First-principles data

| Crystal | Space group | Case | Functional | Result |
|---|---|---|---|---|
| paratellurite (tellurium dioxide) | - | +3% biaxial strain in (001), no Poisson relaxation | SCAN+rVV10 | hole mass (harmonic mean over directions) 3.378 m_e; median energy of the optical transitions 6.161 eV; energy relative to the unstrained cell 7.426 meV/atom; mean in-plane stress, positive in tension 2.891 GPa |
| CuFeBr2I2 | P1 | -1% biaxial strain in the (010) plane | HSE06 | hole mass (harmonic mean over directions) 2.057 m_e; largest spin moment on one atom 3.928 μB; energy relative to the unstrained cell 0.349 meV/atom; mean in-plane stress, positive in tension -0.154 GPa |
| ordered Ba₂Sn₀.₇₅Ge₀.₂₅P₂ | No. 1 | -2.4% biaxial strain in (001), no Poisson relaxation | GGA-PBEsol | hole mass (harmonic mean over directions) 0.475 m_e; energy relative to the unstrained cell 11.60 meV/atom; mean in-plane stress, positive in tension -2.659 GPa |
| ordered Ga₀.₆Al₀.₄P₀.₈As₀.₂ | No. 160 | - | r²SCAN | hole mass (harmonic mean over directions) 0.263 m_e |